Calculated properties

Q: What does PBEsol give for boundary diffusion of B along the Σ13 (510)[001] symmetric tilt GB in body-centered cubic W (remark: the same calculation in r2SCAN missed its lab check)?
A: The segregation energy referenced to the solute's lowest-energy site in bulk W (negative values favor segregation) is -4.68 eV.